DFT results

InGaZnO4 quenched into the amorphous state at 3 K ps⁻¹, Ga atom (bonded to 4 O at 1.83 to 1.88 Å), defect-free, quenched sample 5
functional: r²SCAN
remark: such values missed their lab check; a learned potential made the glass
quadrupole interaction constant C_Q of the ⁷¹Ga nucleus: 12.3 MHz
EFG tensor asymmetry: 0.76